DFT results

NaLaTe$_{2}$ (R-3m) was studied in PET-OMat-S+D3(BJ) (machine-learned potential), where its energy of formation equals -1.40 eV/atom.

Within WC, Fe$_{3}$Ni$_{2}$ (C2/m) (remark: doubtful: it includes the strain energy of another functional's geometry) is found to have an energy of formation of 0.00 eV/atom.

A 2D sheet of Au$_{2}$WS$_{4}$ (P-42m) (1-layer) was studied in MACE-MPA-0+D3(BJ) (machine-learned potential), where its energy of formation equals -0.09 eV/atom.

Zr2NbC3 (Immm) was studied in PET-MAD-S 1.6 (machine-learned potential), where its energy of formation equals -0.94 eV/atom.